First-principles data

Formula	System	Functional	Remark	Result
orthorhombic (Pca2_1) Hf0.5Zr0.5O2(001) ferroelectric capacitor with Ti-terminated TiN(111) electrodes at zero bias	8 cation planes thick, ordered alloy, rock-salt TiN strained to fit the film, abrupt single-domain model, polarization counted from cubic fluorite, polarized from bottom to top, with one added H atom between cation planes 7 and 8 from the bottom, one per 79 Å², neutral cell	r²SCAN+rVV10	not checked against measurements; the film became distorted at an interface	formation energy of the inserted hydrogen atom relative to H2 at 0 K, uncorrected 0.02 eV; ΔNe (Bader, defect to bottom electrode's own atoms) -0.03; defect-induced Bader electron gain of the top electrode's own atoms -0.13; Bader charge of the added H -0.52 e
Pt(111)/w-Al0.67Sc0.33N(0001)/Pt(111) capacitor in short circuit	8 cation planes thick, ordered alloy with zigzag chains of the rarer cation, fcc Pt strained to fit the film, abrupt single-domain model, polarized from bottom to top, with one added H atom in the layer of cation plane 3 from the bottom, one per 55 Å², neutral cell	PBEsol on r²SCAN+rVV10 geometries	not checked against measurements	formation energy of the inserted hydrogen atom relative to H2 at 0 K, uncorrected 0.34 eV